Simulation summary

LAK on r²SCAN geometries gives an O atom (bonded to 2 In and 1 Ga; 2.81 Å from the defect) at an O vacancy (charge +2; the missing O was bonded to 2 In and 1 Ga; nearest metals Ga at 2.1 Å, In at 2.5 Å, In at 2.5 Å, Ga at 2.6 Å and Ga at 3.3 Å) in am-InGaZnO4 (remark: such values missed their lab check; a learned potential made the glass) a ¹⁷O quadrupolar coupling constant C_Q of 3.64 MHz.